Simulation summary

Bi$_{3}$AsO$_{7}$ in C222$_{1}$ by DFT-r2SCAN → EFG tensor eigenvalue V$_{zz}$ for As 8.68 ×10²¹ V/m², η$_{Q}$(As) 0.21, size of the As NMR quadrupolar coupling C$_{Q}$ 65.2 MHz, frequency of the uppermost As NQR line 32.9 MHz
NiP$_{2}$O$_{7}$ in C2 by r2SCAN+U → shortest P–O distance 1.51 Å, shortest Ni–O distance 1.98 Å
Ac3PtO6 in P2/m by DFT-HSE06 → calculated energy gap 1.57 eV
Sr$_{2}$MnRh$_{3}$Sb$_{4}$ in P$\bar{4}$m2 by DFT-r2SCAN → Sr 4d partial density of states at the Fermi level per eV per Sr atom 0.31, Mn 3d partial density of states at the Fermi level per eV per Mn atom 0.45, Rh 4d partial density of states at the Fermi level per eV per Rh atom 0.67, Sb 5s partial density of states at the Fermi level per eV per Sb atom 0.050, Sb 5p partial density of states at the Fermi level per eV per Sb atom 0.39
Y$_{3}$Cu$_{7}$Al$_{2}$ in R$\bar{3}$m by DFT-r2SCAN → Drude plasma energy ħΩ_p 4.02 eV, Fermi velocity v$_{F}$ (rms) 3.99 ×10⁵ m/s, bulk resistivity × electron mean free path 12.8 ×10⁻¹⁶ Ω m², min. plasma freq. 3.50 eV, largest intraband plasma frequency 4.25 eV, resistivity scaling figure of merit ρλ for the best axis 11.4 ×10⁻¹⁶ Ω m²
NiIr in R$\bar{3}$m by DFT-r2SCAN → (ρλ)_max (worst transport axis) 8.02 ×10⁻¹⁶ Ω m²
CeCo2Ge2 in I4/mmm by DFT-r2SCAN → Fermi-level density of states 0.78 per eV per atom
Ca5Si7 in P-62m by DFT-r2SCAN → avg. Bader charge (Ca) 1.34 e, avg. Bader charge (Si) -0.96 e